First-principles data

We ran DFT (LDA) on ordered Zr0.5Ti0.5S2 in P-3m1 (+3% biaxial strain in the (0001) plane, other dimensions held) (remark: doubtful: the gap is so narrow that the bands may be crossed or inverted) and found that its computed band gap is 0.02 eV. We ran DFT-r2SCAN on B2 MnNi (at 1.5 GPa) and found that its computed band gap is 0.00 eV. When MnNi (L1_0, P4/mmm) at ambient pressure is measured, the band gap is 0 eV (a metal, no gap). We ran revTPSS on Ti2PbSrO6 in Pmm2 (on the lattice of BaPbTi2O6) and found that its computed band gap is 2.15 eV. Experimentally, Pb0.5Sr0.5TiO3 (alloy) has an optical gap of 3.55 eV (film). When CuAuI2 in R3m (at 1.5 GPa) is calculated with DFT-PBE, the computed band gap is 0.33 eV.